With r²SCAN-D4//ωB97X-D3(BJ), we obtain for the gas-phase dissociative ionization e⁻ + CHF2CN → CF2CN⁺ + H + 2 e⁻ (parent molecule: difluoroacetonitrile) a thermochemical threshold energy at 0 K of 13.34 eV. With r²SCAN+rVV10, we obtain for Zr(NMe2)4 adsorbed on a free monolayer of MoS2, with one top S in 16 missing (0.72 intact molecules per nm²) (remark: the gap nearly closes, so it's sensitive to the cell and method; a bond of the surface opens) a net Bader charge on the adsorbate of 0.18 e and a vacuum level shift on adsorption of -0.48 eV. Calculations on CH3CH2CH2 on Cu(111) with r²SCAN+rVV10//rev-vdW-DF2 (remark: the same calculation in rev-vdW-DF2 missed its lab check) yield a formation energy (against CH4(g) and H2(g)) of 2.19 eV. Calculations on the C54 TiSi2(001) / 7 atomic planes of N-terminated rock-salt TiN(111) / bcc Mo(110) junction (bottom/middle/top, coincidence cell of 7:18:20 surface cells, strained by ≤ 3.1%, close-packed rows at 15° (middle vs bottom) and 0° (top vs middle), c > b > a) with PBEsol + Landauer transport (remark: the same calculation in r2SCAN missed its lab check on sharp joins of pure metals; an idealized interface; may not be converged; a lower structure may exist) yield a specific resistance of 3.77 fΩ m², a mean electron reflection probability (incident from the lower TiSi2) of 62.7 %, a mean electron reflection probability (incident from the upper Mo) of 84.0 % and a Landauer conductance per area of 0.1944 ×10¹⁵ S/m². Calculations on Co(CH2CCH2) on Co(0001) with r²SCAN+rVV10//rev-vdW-DF2 (remark: the same calculation in rev-vdW-DF2 missed its lab check) yield a formation energy (against Co(s), CH4(g) and H2(g)) of 3.75 eV. Calculations on the adsorbed product of the step O-H* + SiMe3(NMe2) → O-SiMe3* + HNMe2 on OH/H-terminated Ge(100)-(2×1) (one of each per dimer, all OH on the same side of the dimer row) (surface coverage 0.78 nm⁻²) with r²SCAN on r²SCAN+rVV10 geometries (remark: the product may have lower forms) yield a shift of the vacuum level by the adsorbate (relative to the adsorbate-free surface) of -0.08 eV. With r²SCAN ΔSCF on r²SCAN+rVV10 geometries, we obtain for an N atom (bonded to 2 C and Si, and to Al of the surface) of intact adsorbed SiMe3(NMe2) on adsorbate-free Al (111) facet (surface coverage 0.91 nm⁻²) (remark: not checked against measurements) an initial-state part of the N 1s shift (relative to N bonded to 2 C and Si in gaseous SiMe3(NMe2), after adding the adsorbate-free surface's work function) of 2.79 eV. Calculations on a chromium interstitial in silicon-I (defect density 1e20 cm-3, +1 charge state, 5 unpaired spins, electron-phonon scattering not included) with PBEsol (partly with r²SCAN force constants) + T-matrix and Boltzmann transport (remark: the same calculation in r2SCAN missed its lab check on dopants that give free carriers; leaves out scattering by the defect's spin or reorientation) yield a mean phonon-defect scattering rate from the force-constant change alone (1 THz) of 0.0075 ns⁻¹, a mean phonon-defect scattering rate from the force-constant change alone (1.5 THz) of 0.038 ns⁻¹, a mean phonon-defect scattering rate from the force-constant change alone (2 THz) of 0.14 ns⁻¹, a mean phonon-defect scattering rate from the force-constant change alone (3 THz) of 6.0 ns⁻¹, a mean phonon-defect scattering rate from the force-constant change alone (4 THz) of 40 ns⁻¹ and a mean phonon-defect scattering rate from the force-constant change alone (6 THz) of 70 ns⁻¹. With RPBE, we obtain for 3-atom Bi cluster on the unpassivated (001) surface of β-Mo2N-type tetragonal W2N (lowest-lying isomer found, unreacted with the support) (remark: the same calculation in r2SCAN+rVV10 missed its lab check; the surface is metastable, as it has a lower form) a binding energy per atom against isolated adatoms (positive if bound) of -0.54 eV and a binding energy per atom against free atoms (positive if bound) of 3.22 eV. With detailed balance with unit sticking on rev-vdW-DF2, we obtain for ZrCl3 adsorbed on Si-terminated ZrSi2(021) (axes c < a < b) (remark: this method missed its lab check on binding energies) a log10 of the desorption rate constant in s⁻¹ (200 °C) of -18.0, a log10 of the desorption rate constant in s⁻¹ (300 °C) of -11.8 and a log10 of the desorption rate constant in s⁻¹ (400 °C) of -7.5. With r²SCAN+rVV10, we obtain for one Mg atom on free-standing monolayer 1T-TiS2 with two S vacancies, one in each face and as close as they can be (remark: this method missed its lab check; the empty opening is metastable) a binding energy (at its deepest site, against the free atom, positive if bound) of 2.28 eV, an energy relative to the free atom (at the transition state for passing through) of -0.95 eV, an energy relative to bulk Mg (at its deepest site) of -0.46 eV, an energy relative to bulk Mg (at the transition state for passing through) of 0.87 eV, an energy relative to an adatom on the pristine sheet (at its deepest site) of 0.57 eV and an energy relative to an adatom on the pristine sheet (at the transition state for passing through) of 1.90 eV. Calculations on Ti3O5 [C2/m] with RPBE//rev-vdW-DF2 (remark: not checked against measurements) yield a formation energy of -2.8 eV per atom. In experiments on it, the formation enthalpy is -2461 kJ/mol. Calculations on a surface Rh atom (bonded to 9 Rh, and to C of the adsorbate; 0.1 Å above the adsorbate-free surface's top heavy atom; one of 3 alike) beside reacted COS (split into CO (on Rh) and S (on Rh)) on adsorbate-free Rh (111) facet (surface coverage 1.01 nm⁻²) with r²SCAN on r²SCAN+rVV10 geometries (remark: other products may be lower) yield a Bader charge of Rh (ground state) of 0.05 e, a Bader charge of Rh (with the core hole, counting its charge) of -0.08 e and a range of the initial-state Rh 3d5/2 shifts over the like atoms (highest less lowest) of 0.11 eV. With detailed balance with unit sticking on optB88-vdW//rev-vdW-DF2, we obtain for Al(C2H5)Cl2 adsorbed on Al/Co-terminated CoAl(110) (remark: the same calculation in rev-vdW-DF2 missed its lab check on binding energies; some starts fell apart, so it may be short-lived) a log10 of the desorption rate constant in s⁻¹ (200 °C) of -2.0, a log10 of the desorption rate constant in s⁻¹ (300 °C) of 1.3 and a log10 of the desorption rate constant in s⁻¹ (400 °C) of 3.6. Calculations on the reaction Si-C + HF → Si-F + H-C of one molecule with one Si-C bond in hydrogenated amorphous silicon carbide (a-SiC:H, 42 at.% H, Si40C44H60 cell) (for one 1.9 Å bond chosen for a low-energy transition state, attacked Si bonded to 4 C, leaving C bonded to 4 Si at 86°, 121° and 122° to that bond) with rev-vdW-DF2 on r²SCAN+rVV10 geometries (remark: barely checked against measurements; the glass is a bond-switching model; probably about 0.2 eV too low, to judge by coupled cluster on molecules) yield a transition-state energy (relative to the free gas and the empty glass) of 0.54 eV and an activation barrier (from the molecule's lowest state beside the bond) of 0.89 eV. With transition-state theory on optB88-vdW//r²SCAN+rVV10, we obtain for the reaction O-H* + RuCp2 → O-Ru(C5H5)* + CpH (RuCp2 = bis(cyclopentadienyl)ruthenium) on model SiOCH: methylated a-SiO2, 2.8 Si-CH3 nm⁻², 1.4 OH nm⁻² (A = 1.45 nm², P = 10 Pa) (remark: r2SCAN+rVV10 missed its lab check on sticking probabilities; a lower path may exist; one patch of a glass that a learned potential made; the slab may have a lower form) a Arrhenius activation energy of the reaction from the adsorbed state (250 °C) of 1.80 eV, a log10 of the rate constant of the reaction from the adsorbed state in s⁻¹ (250 °C) of -5.1, a log10 of the reverse rate constant in s⁻¹ (250 °C) of 6.4 and a log10 of the reaction probability per collision (250 °C) of -15.3.